Simulation summary

Calculations on a (001)-oriented SrPdSi surface (space group P2₁3, no. 198) (6.5 Å thin film) with SCAN+rVV10 yield a density of states within about 0.2 eV of the Fermi level of 0.468 states/eV per atom.

With GGA-PBEsol, we obtain for BeZnHg₃Te₅ (space group P1, no. 1) an energy of formation of -0.22 eV per atom.

With TM, we obtain for a neutral In vacancy (site 1 of 4) in In4GaAlSb6 (space group P3m1) (36-atom cell) a calculated gap between filled and empty levels of 0.000 eV.

With GGA-PBEsol, we obtain for a (100) slab of CaSn₄Se₆ (approximately 9 Å thick, indexed in the unit cell of the ordered structure) a lattice constant a of 5.775 Å, a lattice constant b of 17.55 Å, a mean distance to the nearest neighbour of 2.773 Å and a height between the outermost atoms of 6.750 Å.

With r²SCAN, we obtain for 6H-ZnS (space group P6₃mc, no. 186) a calculated widest gap near the Fermi level of 2.744 eV and a calculated gap between filled and empty levels of 2.744 eV. In experiments on ZnS (P63mc), the band gap is 3.84 eV (6H).

Calculations on Ba₂NiO₄ (space group I4/mmm, no. 139) with r²SCAN yield a density of states within about 0.2 eV of the Fermi level of 0.927 states/eV per atom.

With HSE, we obtain for the (100) surface of EuAu2Ge2 (space group I4/mmm) (6.6 Å film) a work function of 4.23 eV.

Calculations on a neutral missing selenium atom (site 4 of 4) in NaTi₅Se₈ (space group C2/m, no. 12) (28 atoms per supercell) with r²SCAN yield a mean outward shift of the defect site's first shell of neighbours of 0.441 Å and a largest shift of a host atom of 0.752 Å.